Calculated properties

compound; case; method; remark; E_HOMO (slab, before reaction, vs. vacuum) [eV]; vacuum-aligned LUMO level of the starting slab [eV]
amorphous SiO2 with 1.4 free OH per nm²; etch step (*O)3SiF + HF(g) → (*O)2SiF2 + *OH (HF breaking the Si-O back bond), at the Si that starts bonded to F at 1.58, O at 1.63, O at 1.63 and O at 1.65 Å, whose 1.65 Å bond breaks, 1.45 nm² cell; r2SCAN+rVV10; "one patch of a glass that a learned potential made; one site of one small amorphous model; the surface is metastable, as it has a lower form"; -8.04; -2.21